Simulation summary

When the gas-phase reaction W(PF3)5 → W(PF3)4 + PF3 is calculated with ωB97M-V//PBE0-D3(BJ) (remark: this method missed its lab check), the ΔrG (700 K, 1 bar) is 62 kJ/mol.
We ran RPBE//r2SCAN+rVV10 on the reaction O-InMe2* + H2O2 → O-InMe(OMe)* + H2O (oxidant's insertion; following O-H* + InMe3 → O-InMe2* + CH4; the grafted In is bonded to one O and one OH of the surface) on SiO2(101) (α-cristobalite, 4.9 single silanols/nm²) (1.63 nm² cell) (remark: not checked against measurements; a higher saddle may lie on the way; other bonds change too) and found that its activation energy from the adsorbed state is 0.93 eV, its barrier height measured from the separated reactants is 0.60 eV and its reverse reaction barrier, measured from an intermediate is 4.16 eV.
We ran transition-state theory with Eckart tunneling on ωB97M-V//ωB97X-D3(BJ) on the gas-phase reaction MoOF4 + SiCl(OSiH3)3 → Mo(OSi(OSiH3)3)ClF4 (second reactant: a molecular model of a chloride; surface modeled: silica) (remark: not checked against measurements) and found that its base-10 logarithm of the limiting high-pressure rate constant k∞ in cm³ molecule⁻¹ s⁻¹ at 100 °C is -33.5, its base-10 logarithm of the limiting high-pressure rate constant k∞ in cm³ molecule⁻¹ s⁻¹ at 200 °C is -29.8, its base-10 logarithm of the limiting high-pressure rate constant k∞ in cm³ molecule⁻¹ s⁻¹ at 300 °C is -27.4 and its base-10 logarithm of the limiting high-pressure rate constant k∞ in cm³ molecule⁻¹ s⁻¹ at 400 °C is -25.7.
When the vapor-phase conversion of WOF4 and Al(C2H5)3 into WO(C2H5)F3 and Al(C2H5)2F by exchange of ligands is calculated with ωB97M-V//ωB97X-D3(BJ) (remark: not checked against measurements), the relative enthalpy ΔH of the singlet TS in step 1 of 2 at 298 K (separated reactants as zero) is -37.4 kJ/mol.